1. Al₆Pt₂Mo₂Nb [Cm]: r2SCAN+SOC N(E) within ~0.4 eV of EF 0.606 states/eV per atom
2. Ag₂Pt₉Cr [P4/mmm], spins alternating (110) planes: DFT-PBEsol N(E) within ~0.4 eV of EF 1.007 states/eV per atom, largest atomic spin magnetic moment 2.510 Bohr magnetons
3. Hf3WS6Se2 [C2/m]: rev-vdW-DF2 N(E) within ~0.4 eV of EF 0.361 states/eV per atom
4. Nb₂V₉ [C2/m], at 3 GPa: DFT (LDA) N(E) within ~0.4 eV of EF 1.571 states/eV per atom
5. RhMn₅ [Cmmm]: DFT-PBEsol N(E) within ~0.4 eV of EF 1.104 states/eV per atom, G_VRH 126.7 GPa, E_VRH 307.7 GPa, highest Gamma-point phonon wavenumber of the calculated cell 288.0 1/cm, largest atomic spin magnetic moment 2.397 Bohr magnetons, Hill-averaged Poisson ratio 0.214
6. In₃N₂Sb [P31m]: r2SCAN-L N(E) within ~0.4 eV of EF 0.211 states/eV per atom
7. PdPtCo₂ [P4/mmm], spins ferromagnetic: LDA (VWN) N(E) within ~0.4 eV of EF 1.256 states/eV per atom, spin polarization near EF -59.84 %, largest atomic spin magnetic moment 1.876 Bohr magnetons
8. Zn₈Cd₃ [C2/m], on the lattice of Au3Zn8: WC N(E) within ~0.4 eV of EF 0.288 states/eV per atom
9. HfTi2PdNi3P4 [Pm]: DFT-PBEsol N(E) within ~0.4 eV of EF 0.378 states/eV per atom
10. As2TeSeBr2 [Cm]: DFT (LDA) N(E) within ~0.4 eV of EF 0.226 states/eV per atom
11. IrRhZnAl [P-43m]: rev-vdW-DF2 N(E) within ~0.4 eV of EF 0.308 states/eV per atom
12. AlMn [P4/mmm], spins up-up-down: PBEsol+SOC N(E) within ~0.4 eV of EF 0.764 states/eV per atom, largest atomic spin magnetic moment 2.590 Bohr magnetons, maximum absolute local orbital moment 0.022 Bohr magnetons, E − E(FM start) 105.3 meV per Mn atom; vs measured: AlMn (τ, P4/mmm): ordered moment 1.94 μB (for Mn)
13. NbB [Pnma]: HISS N(E) within ~0.4 eV of EF 0.168 states/eV per atom
14. Zn₅SnSe₃TeS₂ [Cm]: DFT (r2SCAN) N(E) within ~0.4 eV of EF 0.149 states/eV per atom
15. Ir₂ScHf [P4₂/mmc], +3.6% uniaxial strain along [100]: optB88-vdW (remark: doubtful: the cells may differ in a second way, such as a distortion that only some of them made, so their differences needn't come from the stated change) N(E) within ~0.4 eV of EF 0.577 states/eV per atom
16. NbAs [Cmcm]: r2SCAN+SOC N(E) within ~0.4 eV of EF 0.482 states/eV per atom